First-principles data

## tetragonal CaMg4Au2(001) surface [P42/mnm], 4.4 Å film
v2-sregTM results
remark: doubtful
electron work function: 3.57 eV

## rhombohedral Sc4RhPd2Ag(10-10) surface [R-3m], 4.0 Å film
GGA-PBEsol results
electron work function: 3.27 eV

## tetragonal Ti2NbCN2(001) surface [I4/mmm], 12.8 Å film
LDA results
electron work function: 3.38 eV

## rhombohedral SrGe2(11-20) surface [R-3m], 6.2 Å film
r²SCAN results
electron work function: 3.17 eV

## rhombohedral Sc3IrO(10-10) surface [R-3c], 3.5 Å film
r²SCAN results
electron work function: 2.79 eV

## orthorhombic Ni2GeSi(010) surface [Pmc21], 11.3 Å film
LDA results
electron work function: 4.42 eV

## AuIn8Bi2, film with its surfaces parallel to the (100) planes, about 8 Å thick (on the ordered crystal's own axes)
PBEsol+D3(BJ) results
electron work function: 3.76 eV

## Ca2Cu3, film with its surfaces parallel to the (10-10) planes, about 11 Å thick
WC results
electron work function: 2.56 eV